DFT results

At the r²SCAN+rVV10 level, RuCp2 adsorbed on bare Si(111), with adatoms and rest atoms (2×2) (coverage 0.65 per nm², intact) (remark: partly dissociated, with a bond stretched by over 18%) shows a shortest bond from adsorbate Ru to surface Si of 2.27 Å, a shortest bond from adsorbate C to surface Si of 1.94 Å, a largest change in Ru-C bond length on adsorption of 1.760 Å, a largest change in C-C bond length on adsorption of 0.102 Å and a largest change in C-H bond length on adsorption of 0.022 Å.